WC predicts that a free-standing 2D crystal of W₂Se₃S (ε = +3% along the shortest lattice translation, zero transverse strain) has an ionization energy of 5.40 eV.